First-principles data

Compound & System & Theory & Remark & Result \\
\hline
Si(110):H with one Si–H bond per top-layer atom & reaction MoCl5 → MoCl4* + Cl* (opening one of the surface's Si-Si bonds), 1.25 nm² cell, gas at 10 Pa & transition-state theory on rev-vdW-DF2//r²SCAN+rVV10 & this method missed its lab check on sticking probabilities; a higher saddle may lie on the way; a spin crossing wasn't calculated; other bonds change too; the product can fall back, so it assumes a further step that takes 1 s; with estimated vibrations & log10 of the net rate per site in s⁻¹, ignoring competing reactions (150 °C) -15.4; log10 of the net rate per site in s⁻¹, ignoring competing reactions (250 °C) -15.1; log10 of the net rate per site in s⁻¹, ignoring competing reactions (350 °C) -14.8; log10 of the net rate per site in s⁻¹, ignoring competing reactions (450 °C) -14.6 \\
amorphous MoO$_{3}$ with 4.1 OH·nm⁻² representing the native oxide on molybdenum, following the surface reaction O-H* + MoO$_{2}$Br$_{2}$ → O-MoO$_{2}$Br* + HBr & H2 adsorbed, 1.46 nm² cell & transition-state theory on HSE06-D3(BJ)//r²SCAN+rVV10 & not checked against measurements; one patch of a glass that a learned potential made; the precursor's own reaction is doubtful & Arrhenius activation energy of molecular desorption (250 °C) 0.00 eV; log10 of the rate constant of molecular desorption in s⁻¹ (150 °C) 12.0; log10 of the rate constant of molecular desorption in s⁻¹ (250 °C) 12.1; log10 of the rate constant of molecular desorption in s⁻¹ (350 °C) 12.1; log10 of the rate constant of molecular desorption in s⁻¹ (450 °C) 12.0 \\